Simulation summary

Be₂SnSiP₄ (I-4, no. 82), +1% biaxial strain parallel to (001); M06-SX; computed smallest valence-to-conduction band gap at the same k-point: 1.925 eV
In₂Sc₃P₃N₂ (C2/m, no. 12); r²SCAN (remark: doubtful: the cell and its end members may not have kept one structure); excess enthalpy over a mechanical mixture of C2/m In₂Sc₃N₅ and C2/m In₂Sc₃P₅: 184.0 meV/atom
InSb₃STeSe₄ (Cm, no. 8); optB88-vdW (remark: doubtful: it includes the strain energy of another functional's geometry); heat of formation: -0.30 eV atom⁻¹
InAl2As3 (Imm2), -1.2% biaxial strain in the (001) plane; GFN1-xTB (tight binding); lowest zone-centre optic mode frequency (negative when imaginary): -25.66 cm-1
W₁₀AgAu (C2/m, no. 12); GGA-PBEsol; mean atomic volume: 15.9 A^3/atom
HgZn₃S₄ (P-43m, no. 215); LDA (remark: without LO-TO splitting); ω_max(Γ): 326 cm-1
Mo3Rh2Pt (P-6m2), on the lattice of Mo3Rh2Ni; HSE; density of electronic states g(E) within roughly 0.2 eV on either side of the Fermi level: 0.643 states/eV per atom
Ta₂CoRu₅ (I4/mmm, no. 139); r²SCAN; mass density: 13.63 g cm⁻³; average nearest-neighbor distance ⟨dNN⟩: 2.711 Å; a: 5.427 Å; unit cell dimension c: 7.662 Å; avg. distance from Co to its 12 NNs: 2.712 Å; avg. distance from Ru to its 12 NNs: 2.712 Å
Sc₂PdAu₃ (P4mm, no. 99); TM; density of electronic states g(E) within roughly 0.4 eV on either side of the Fermi level: 0.447 states/eV per atom
LiAgLuBiTe₄ (P2/m, no. 10); r²SCAN; avg. distance from Li to its 6 NNs: 3.095 Å; avg. distance from Ag to its 6 NNs: 3.018 Å
SrMg₂Bi₂ (I4/mmm, no. 139); GGA-PBEsol; heat of formation: -0.54 eV atom⁻¹
ζ′-Au₅Sn, +1.5% [0001] uniaxial strain; HISS; density of electronic states g(E) within roughly 0.2 eV on either side of the Fermi level: 0.190 states/eV per atom